[rev-vdW-DF2] adsorbed CH2C(O)CHCCHCH on Rh(111): shortest C–Rh bond length between adsorbate and surface = 1.99 Å, shortest O–Rh bond length between adsorbate and surface = 2.04 Å, maximum C-C bond length within the adsorbate = 1.47 Å, d_C–O of the adsorbed species = 1.31 Å